Simulation summary

In2Al2As2SbP in Pm, #6, Si incorporated on the As sublattice (site 2 of 2), x_Si = 25% / DFT-PBE / lattice constant a: 6.084 Å / lattice constant b: 4.201 Å / lattice constant c: 8.470 Å / mean distance from the doped site to its 4 nearest neighbours: 2.563 Å / change in volume per atom: -0.452 %
Sb2STe2 in R3m, #160 / PBE+D3(BJ) / lattice constant a: 4.144 Å / lattice constant c: 28.69 Å / density: 6.198 g/cm³ / mean distance to the nearest neighbour: 2.899 Å / mean spacing of the layers: 9.562 Å
CuAl3 in C2/m, Ge substituting for Al (next to 9 Al and 3 Cu), 1 in 27 / DFT-PBEsol / lattice constant a: 4.879 Å / lattice constant b: 2.813 Å / lattice constant c: 8.803 Å / mean distance from the doped site to its 12 nearest neighbours: 2.779 Å / change in volume per atom: 0.218 %
rock-salt caesium fluoride / DFT-r2SCAN / lattice constant a: 6.012 Å / density: 4.643 g/cm³ / mean distance to the nearest neighbour: 3.006 Å / mean distance from Cs to its 6 nearest neighbours: 3.006 Å; vs measured: a = 6.02 Å (NaCl structure, 293 K), density = 4.64 g/cm³ (single crystal)
ThReB4 in Cmmm / DFT-r2SCAN / lattice constant a: 7.479 Å / lattice constant b: 9.571 Å / lattice constant c: 3.738 Å / density: 11.45 g/cm³ / mean distance to the nearest neighbour: 2.029 Å / shortest distance between two atoms: 1.703 Å
beta-MgPd3 in Pm-3m / DFT-PBEsol / lattice constant a: 3.910 Å
pyrargyrite Ag3SbS3 in R3c, Bi substituting for Sb, 1 in 4 / DFT-PBEsol / lattice constant a: 10.77 Å / lattice constant c: 8.917 Å / mean distance from the doped site to its 3 nearest neighbours: 2.609 Å / change in volume per atom: 0.232 %
W2Mo2Se7Te in P3m1, #156 / PBE+D3(BJ) / lattice constant a: 3.301 Å / lattice constant c: 25.74 Å
α-tungstia in P4/nmm, #129, Ta incorporated on the W sublattice, x_Ta = 25% / DFT-PBE / lattice constant a: 5.426 Å / lattice constant c: 3.956 Å / mean distance from the doped site to its 5 nearest neighbours: 1.950 Å / change in volume per atom: 1.533 %
ScInN2 in P4/mmm, #123 / DFT-PBE / lattice constant a: 3.252 Å / lattice constant c: 4.655 Å / density: 6.334 g/cm³ / mean distance to the nearest neighbour: 2.299 Å / shortest distance between two atoms: 2.299 Å
SrZrNi4P4 in C2/m / DFT-PBEsol / lattice constant a: 10.08 Å / lattice constant b: 3.810 Å / lattice constant c: 7.677 Å
LaYAl2O6 in Imm2, Pb substituting for Al, 1 in 8 / DFT-PBE / lattice constant a: 5.428 Å / lattice constant b: 7.769 Å / lattice constant c: 5.459 Å / mean distance from the doped site to its 6 nearest neighbours: 2.238 Å / change in volume per atom: 6.521 %